{"formula": "YPtCd2", "sg": "Pmmn, #59", "case": "NM calculation", "xc": "DFT-r2SCAN", "E_f [eV per atom]": -0.68}
{"formula": "CsTlHgF6", "sg": "Pmmm, #47", "case": "NM calculation", "xc": "r2SCAN+rVV10", "shear modulus [GPa]": 11.7, "tensile modulus [GPa]": 30.9}
{"formula": "K2NaCoI6", "sg": "Fm-3m, #225", "case": "NM calculation", "xc": "DFT-r2SCAN", "crystallographic density Dx [g/cm³]": 4.08, "E_coh per atom [eV per atom]": 2.43}
{"formula": "Ni3Be", "sg": "P4/mmm, #123", "case": "NM calculation", "xc": "DFT-r2SCAN", "shear modulus [GPa]": 100, "tensile modulus [GPa]": 260}
{"formula": "CaY3H6", "sg": "R-3m", "xc": "DFT-r2SCAN", "cell volume per atom [Å^3/atom]": 14.5}
{"formula": "Ti2TaVC4", "sg": "I4/mmm", "xc": "DFT-r2SCAN", "E_f [eV per atom]": -0.81}
{"formula": "NaFe2Pd3", "sg": "P6/mmm, #191", "xc": "DFT-r2SCAN", "calculated energy band gap [eV]": 0.00}
{"formula": "KCuF6", "sg": "R-3, #148", "xc": "DFT-HSE06", "calculated energy band gap [eV]": 2.79}
{"formula": "cubic perovskite strontium cobaltate", "xc": "DFT-PBE", "crystallographic density Dx [g/cm³]": 5.74, "energy relative to competing phases [meV/atom]": 112, "E_coh per atom [eV per atom]": 4.89, "electronic DOS g(EF) [per eV per atom]": 0.65, "experimental value": "density = 5.605 g/cm³ (perovskite, from unit-cell volume)"}
{"formula": "RbVO2", "sg": "I-42d, #122", "xc": "r2SCAN+U", "net magnetic moment μ [μB per atom]": 0.50}
{"formula": "RbNdTe4", "sg": "P4/nbm, #125", "xc": "DFT-PBE", "crystallographic density Dx [g/cm³]": 5.43, "energy relative to competing phases [meV/atom]": -2}
{"formula": "Mn4VO5", "sg": "P21/m, #11", "xc": "r2SCAN+U", "largest site-resolved magnetic moment [μ_B]": 4.24, "saturation magnetization [T]": 0.00, "energy of the lowest non-ferromagnetic order relative to the ferromagnetic state [meV per magnetic atom]": -109}
{"formula": "YbThB4C4", "sg": "P4/m, #83", "xc": "DFT-r2SCAN", "shear modulus [GPa]": 122, "tensile modulus [GPa]": 299}
{"formula": "Heusler Cu2HfAl", "sg": "Fm-3m, #225", "xc": "DFT-r2SCAN", "cell volume per atom [Å^3/atom]": 14.6}
{"formula": "Cs3Ca2Br7", "sg": "I4/mmm", "xc": "DFT-HSE06", "calculated energy band gap [eV]": 5.63}
{"formula": "KCuGaO3", "sg": "C2/c, #15", "xc": "DFT-r2SCAN", "crystallographic density Dx [g/cm³]": 4.52, "E_coh per atom [eV per atom]": 4.09}
{"formula": "Fe2SbO6", "sg": "P42/mnm, #136", "xc": "r2SCAN+U", "largest site-resolved magnetic moment [μ_B]": 3.83, "saturation magnetization [T]": 0.00, "energy of the lowest non-ferromagnetic order relative to the ferromagnetic state [meV per magnetic atom]": -16}
{"formula": "Hg2S2O6", "sg": "R-3", "xc": "DFT-r2SCAN", "E_f [eV per atom]": -0.99}
{"formula": "Lu2MnSi4", "sg": "Amm2", "xc": "DFT-r2SCAN", "net magnetic moment μ [μB per atom]": 0.00}
{"formula": "Fe2TiAl", "sg": "Fm-3m, #225", "xc": "DFT-r2SCAN", "crystallographic density Dx [g/cm³]": 6.38, "energy relative to competing phases [meV/atom]": 43, "electronic DOS g(EF) [per eV per atom]": 0.78}
{"formula": "molybdenum tetraphosphide", "sg": "C2/c, #15", "xc": "r2SCAN+rVV10", "net magnetic moment μ [μB per atom]": 0.00}
{"formula": "Li2TcI6", "sg": "C2/m", "xc": "optB88-vdW", "E_f [eV per atom]": -0.58}
{"formula": "(BrCl)(ICl)", "sg": "Aem2", "xc": "r2SCAN+D3", "E_f [eV per atom]": -0.13}
{"formula": "B2 ScCu", "case": "compare: mixture", "xc": "DFT-PBEsol", "band gap calculated with the PBEsol functional [eV]": 0.00, "experimental value": "band gap = 0 eV (CsCl type, a metal, no gap)"}